At the DFT-PBEsol level, MgYCo$_{4}$ [F$\bar{4}$3m, #216] shows a total magnetic moment per atom of 0.8 Bohr magnetons per atom.

According to HSE12s, a (101) thin film of Ti$_{3}$RuZn$_{2}$ (about 9 Å thick ({310} on the underlying cubic axes), with Hf for the outermost Ti) has a total magnetic moment per atom of 0.2 Bohr magnetons per atom.

According to DFT-PBEsol, the (001) surface plane of Mn$_{3}$Si$_{4}$ [I4/mmm, #139] (9.2 Å film) has a total magnetic moment per atom of 0.0 Bohr magnetons per atom.

According to DFT-PBEsol, the (100) surface plane of MnRh$_{5}$Cu$_{2}$ [I4/mmm, #139] (7.5 Å film) has a total magnetic moment per atom of 0.3 Bohr magnetons per atom.